Simulation summary

[DFT-r2SCAN] Ga2O3 in the amorphous state, Ga atom (bonded to 4 O; to 5 O without the defect; 2.13 Å from the defect) at an O vacancy (charge 0; the missing O was bonded to 3 Ga; nearest metals Ga at 1.7 Å, Ga at 1.7 Å, Ga at 2.1 Å, Ga at 3.1 Å and Ga at 3.2 Å) (remark: such values missed their lab check; a learned potential made the glass): quadrupole coupling C_Q of ⁷¹Ga = -19.3 MHz, field-gradient asymmetry η = 0.87
[DFT-HSE06] zinc blende ZnS, substitutional Ti impurity at the Zn site, M_tot = 0 μ_B at q = +2, M_tot = 1 μ_B at q = +1 (remark: such values missed their lab check): relaxation energy (charge +2, from the geometry of charge +1) = 0.48 eV, Huang Rhys factor (charge +2, from the geometry of charge +1) = 15, effective phonon energy (charge +2, along the +2/+1 configuration coordinate) = 30 meV, relaxation energy (charge +1, from the geometry of charge +2) = 0.50 eV, Huang Rhys factor (charge +1, from the geometry of charge +2) = 16, effective phonon energy (charge +1, along the +2/+1 configuration coordinate) = 30 meV
[harmonic transition-state theory on r²SCAN+rVV10//rev-vdW-DF2] reaction Ru(tmm)(CO)3* → Ru(tmm)(CO)2* + CO* on Ru(10-15) precovered with 8.9 O per nm², 1.69 nm² cell, tmm: trimethylenemethane (remark: the same calculation in rev-vdW-DF2 missed its lab check on clean surfaces' barriers; the layer has a lower arrangement that the search missed; the barrier may be far too high, as the path may not begin at the reactant's lowest pose; the layer rearranges into a higher form than its reference, and a lower one may exist; the search may have missed a lower arrangement of the layer; may be too fast, as any rise to the separated fragments isn't counted): log10 of the reaction probability per collision from the gas (300 °C, if the layer doesn't block it) = 0.0
[HSE06-D3(BJ)//r²SCAN+rVV10] Ge(110) surface with each topmost Ge atom bonded to one H atom, etch step (*Ge)(*GeH)2GeF + HF(g) + NH3(g) → (*GeH)2GeF2 + *GeH + NH3(g) (HF breaking the Ge-Ge back bond, with NH3 as the proton's relay), cell area 1.36 nm² (remark: r2SCAN+rVV10 missed its lab check on barriers; a higher saddle may lie on the way; a lower path may exist; the saddle covers only a later part of the step; the saddle covers only part of the step): reverse barrier (from the adsorbed products) = 0.92 eV
[optB86b-vdW on r²SCAN geometries] Ti2CN (space group I41/amd), Pd migration by the vacancy mechanism, an ordered alloy, on Ti's site, paired with a vacancy of Ti (remark: the same calculation in r2SCAN missed its lab check; diffusion in real samples may be far faster): activation energy of diffusion with equilibrium vacancies (against bulk Ti) = 9.29 eV
[DFT-HSE06] Si vacancy near the Si2N2O/Si(001) interface, 2.3 Å past interface 1 into silicon, position bonded to 4 Si, electron chemical potential at the Si VBM, atomic chemical potential from Si (remark: one site in one model; includes a wider rearrangement of the stack; not converged with the cell's size; not checked against measurements): formation energy (charge +2) = 2.27 eV
[DD-PBE0 on HSE06 geometries] c-BN, complex of a vacant B site and a substitutional O impurity at the N site, charge 0, spin 1, about C3v symmetry, nucleus: O with 3 B at 1.53 Å, part of the defect, 2.8 Å from the atom with the most spin: isotropic ¹⁷O hyperfine coupling a = 3.89 MHz, axial ¹⁷O hyperfine coupling b (A∥ = a + 2b) = 0.07 MHz, quadrupole coupling eQVzz/h of ¹⁷O = 8.27 MHz, net spin on the atom (in its Voronoi cell) = 0.002 electrons
[B3LYP-D4/C-PCM] GeF3-OSi(OH)3 cluster (model of a silicate of Ge) at the second transition state of aqueous Ge-O cleavage by HF, 3 further explicit waters, etchant at 1 mol/L, associative path; at this point: Ge-F forms and H transfer: Ge-O distance (bond to the leaving group) = 1.762 Å, magnitude of the imaginary frequency = 62 cm-1, Ge-F distance (forming bond) = 3.007 Å, angle between the forming bond and the bond to the leaving group = 77 degrees
[LAK on r²SCAN geometries] amorphous InGaZnO4 (cooled at 270 K/ps), O atom (bonded to 1 In, 1 Ga and 1 Zn; 2.16 Å from the defect) at an O vacancy with one H 2.1 Å away (charge -1; as H on metal; the missing O was bonded to 1 Ga and 3 Zn; the metals nearest to the vacant site are Ga at 1.7 Å, Zn at 1.8 Å, Zn at 2.0 Å, Zn at 2.6 Å and Zn at 2.7 Å) (remark: such values missed their lab check; a learned potential made the glass; it may ionize in a larger cell; metals trap two of the electrons, and in HSE06 such forms are almost never as stable as charge +1; includes a lasting rearrangement of the glass): quadrupole coupling C_Q of ¹⁷O = 5.09 MHz
[HISS] C on Si's site near the interface of nitrided SiO2 on 4H-SiC(11-20), 6.8 Å into the 4H-SiC from interface 1, at a site bonded to 4 C, Fermi level at the VBM of 4H-SiC, against graphite and Si (remark: one site in one model; not checked against measurements): formation energy (charge 0) = 4.09 eV
[DD-r²SCAN] cubic In2O3, substitutional N impurity at the O site, M_tot = 1 μ_B at q = +2, M_tot = 0 μ_B at q = +1 (remark: one charge is never the lowest (negative U)): transition level above valence band (+2/+1) = 2.07 eV, transition level below conduction band (+2/+1) = 1.45 eV
[r²SCAN+rVV10] one lead atom on an unsupported, defect-free monolayer of 1H-MoSe2, relaxed adsorption geometry: Bader charge of Pb = 0.25 e, Hirshfeld moment of Pb = 1.39 μB, net spin moment = 2 μB, shortest Pb-Se distance = 2.75 Å
[r²SCAN+rVV10] GeSe2 in the amorphous state, reaction Se-Se + HCl → Se-Cl + H-Se of one molecule with one Se-Se bond, at one 2.44 Å bond picked as typical, with the attacked Se bonded to 1 Ge and 1 Se, and the leaving Se to 1 Ge and 1 Se at an angle of 93° to the bond, with the molecule beside it, before it reacts (remark: a learned potential made the glass): distance from the attacked Se to the leaving Se = 2.44 Å, distance from the attacked Se to the molecule's Cl = 4.98 Å, distance from the molecule's Cl to the transferred H = 1.31 Å, distance from the leaving Se to the transferred H = 2.40 Å
[r²SCAN+rVV10//rev-vdW-DF2] the reaction cyclo[CH2CH2CH2CHCHCH]* → chd* + H* on Rh(100), chd: 1,3-cyclohexadiene (remark: not checked against measurements): reaction energy (each species adsorbed separately) = -0.48 eV
[DFT-PBEsol] bare Ir(111), band of the rock of CH3 bonded to C (mixed with the twist of CH2 bonded to C and Ir; twist of CH2 bonded to C and Zn; the highest in wavenumber of 3 such; 2 modes per cell) at the reacting site after the step ZnEt2 → ZnEt* + Et*, 1.0 nm² cell (remark: not checked against measurements; the product may have lower forms): infrared intensity (per cell, field normal to the surface) = 0.0 km/mol
[DFT-r2SCAN] MgAl2O4 (space group Fd-3m), spinel structure, in shear on (111) along [-1-12], other stresses relaxed: strain energy (at 1.4% shear strain) = 0.5 meV/atom, strain energy (at 3.5% shear strain) = 2.9 meV/atom, strain energy (at 7% shear strain) = 12.0 meV/atom, strain energy (at 10.5% shear strain) = 27.7 meV/atom, strain energy (at 14% shear strain) = 50.0 meV/atom, strain energy (at 17.5% shear strain) = 78.7 meV/atom
[BEEF-vdW on rev-vdW-DF2 geometries] 4H-SiC(0001):OH, with a 1:1 ratio of OH to top-layer Si atoms, ordered monolayer of the silanetriol C4H12O3Si (O-H* + R-Si(OH)3 → O-Si(OH)2R* + H2O, R = butyl), molecular coverage 4.07 nm⁻², 1 per periodic cell (remark: not checked against measurements; on the hexagonally stacked one of this polytype's two terraces; the silanes aren't cross-linked): reaction energy per molecule (from the uncoated surface and the gas, negative if favourable) = -0.17 eV
[DD-RSH-CAM] YAG (Al5Y3O12), substitutional Er impurity at the Al site, lattice site of multiplicity 16 and Wyckoff letter a, bonded to 6 O, bond lengths averaging 1.92 Å (remark: this charge state isn't settled): distance from the Er atom to its nearest neighbour, O (charge +2) = 2.07 Å, displacement of the Er atom from the lattice site (charge +2) = 0.35 Å, distance from the Er atom to its nearest neighbour, O (charge +1) = 2.17 Å, displacement of the Er atom from the lattice site (charge +1) = 0.06 Å, distance from the Er atom to its nearest neighbour, O (charge 0) = 2.19 Å, displacement of the Er atom from the lattice site (charge 0) = 0.00 Å
[DFT-HSE06] cubic Sc2O3 (space group Ia-3), Nb on Sc's site, on the 8a site with 6 O neighbours at a mean 2.12 Å: distance from the Nb atom to its nearest neighbour, O (charge -2) = 2.19 Å, displacement of the Nb atom from the lattice site (charge -2) = 0.28 Å
[RPBE on r²SCAN geometries] RuSi (space group Pm-3m), Fe migration by the vacancy mechanism, on Ru's site, paired with a vacancy of Ru (remark: not checked against measurements): solute-vacancy binding energy (positive if they attract) = 0.10 eV
[rev-vdW-DF2] gaseous Hf(C8H16NO)4 (C8H16NO has SMILES CC(C)N=C([O-])C(C)(C)C), from the crystal with space group Cc, 2 formula units per primitive cell, hypothetical packing copied from the Zr analogue: dipole moment = 0.01 D, lowest harmonic wavenumber = 21 cm-1, mean Hf-O bond length = 2.191 Å, mean Hf-N bond length = 2.288 Å
[PBEsol on r²SCAN geometries] (110)-oriented aluminum with 13.3 × 10¹⁴ chlorine atoms/cm² added to its bare surface, recoil ejection of AlCl from the surface, kick along the outward normal to the group fragment of 1 Al and 1 Cl as a whole with ligands that it shared with its neighbours, which has 6 Al-Al and 1 Cl-Al bonds to the surface and whose Al lies 5.69 Å below the highest atom, 0.90 nm² cell at 0 K (remark: the same calculation in r2SCAN missed its lab check on differences between elements' cohesive energies): frozen-atom removal energy (to take neutral fragment of 1 Al and 1 Cl far away with every atom frozen) = 4.02 eV
[rev-vdW-DF2] Si/Ti-terminated Ti5Si3(0001) with adsorbed cyclo-CCCHCHCHCH (remark: the program warned about an electronic state): net Bader charge on the adsorbate = -1.57 e, work function change on adsorption (one adsorbate per 1.44 nm²) = -0.40 eV, highest harmonic wavenumber of the adsorbate = 3101 cm-1
[harmonic transition-state theory on r²SCAN+rVV10//rev-vdW-DF2] transfer of one hydrogen atom from CH3CH2I* to the surface, leaving CH2CH2I*, on Mo(110) initially covered with 2.3 Cp rings/nm², supercell area of 1.75 nm² (remark: the same calculation in rev-vdW-DF2 missed its lab check on clean surfaces' barriers; an adsorbed state may be short-lived; the saddle is mainly another motion than the bond's breaking; further bonds break past the saddle): log10 of the backward rate constant in s⁻¹ (300 °C, per site at unit coverages) = 11.5
[LAK on r²SCAN geometries] amorphous In-Ga-Zn oxide (In:Ga:Zn = 3:2:1), Zn atom (bonded to 4 O; 2.45 Å from the defect) at interstitial H (charge -1; as a hydroxyl; nearest metals In at 2.4 Å, Zn at 2.4 Å, In at 2.5 Å, Ga at 2.6 Å and In at 3.1 Å) (remark: such values missed their lab check; a learned potential made the glass; metals trap two of the electrons, and in HSE06 such forms are almost never as stable as charge +1): quadrupole coupling C_Q of ⁶⁷Zn = -23.0 MHz
[HSE06 on r²SCAN geometries] GaSb:Ge (F-43m, [Ge] = 1.1×10²¹ cm⁻³, 6.25% of the Sb sublattice), neutral dopant repeated periodically, cell clamped at the dopant-free r2SCAN+rVV10 lattice, SO coupling ignored (remark: not checked against measurements): number of free holes per dopant = 1, computed band gap of the undoped host = 0.838 eV
[HSE06 (relaxed in HSE06)] oxygen interstitial defect in amorphous In-Ga-Zn oxide of metal composition In:Ga:Zn = 1:2:1 (remark: a learned potential made the glass; not checked against measurements, and a related check on crystals missed): standard deviation over sites of the transition level (-1/-2) = 0.23 eV, standard deviation over sites of the transition level above valence band (-1/-2) = 0.29 eV
[DFT-HSE06] alpha-Al2O3, substitutional Mo impurity at the Al site, M_tot = 3 μ_B at q = 0, M_tot = 2 μ_B at q = -1 (remark: the carrier changes its orbital on the way; such barriers missed their lab check, and real ones can be far lower): Marcus capture barrier (electron capture at charge 0) = 0.02 eV
[r²SCAN on HSE06 geometries] anatase (TiO2), substitutional Cr impurity at the Ti site, charge +2, spin 1, about Cs symmetry, nucleus: Cr with 6 O at 1.62 to 2.06 Å, part of the defect and with the most spin (remark: a lower, rearranged state exists; the ground state is unsure): net spin on the atom (in its Voronoi cell) = 1.039 electrons
[HSE06 on r²SCAN geometries] amorphous oxide of Ga and Zn in the atomic ratio 2:1, Ga atom (bonded to 4 O; 3.53 Å from the defect) at interstitial H (charge +1; as a hydroxyl; nearest metals Ga at 2.3 Å, Zn at 2.4 Å, Ga at 2.5 Å, Ga at 2.5 Å and Zn at 2.6 Å) (remark: such values missed their lab check; a learned potential made the glass): quadrupole coupling C_Q of ⁷¹Ga = 12.5 MHz
[PW6B95-D3(BJ)//ωB97X-D3(BJ)] product complex of the gas-phase ligand exchange Mo(CH2CHCH2)Cp(CO)2 + SiH2Cl2 → MoHCp(CO)2 + SiHCl2CH2CHCH2, spin-zero state (remark: not checked against measurements): enthalpy at 298 K relative to the separated reactants = -34.1 kJ/mol
[LAK on r²SCAN geometries] amorphous oxide of In and Zn in the atomic ratio 1:3, O atom (bonded to 2 In and 1 Zn; to 2 In and 2 Zn without the defect; 3.33 Å from the defect) at interstitial H (charge +1; as a hydroxyl; nearest metals Zn at 2.4 Å, In at 2.5 Å, Zn at 2.5 Å, In at 2.6 Å and Zn at 3.0 Å) (remark: such values missed their lab check; a learned potential made the glass): quadrupole coupling C_Q of ¹⁷O = 2.53 MHz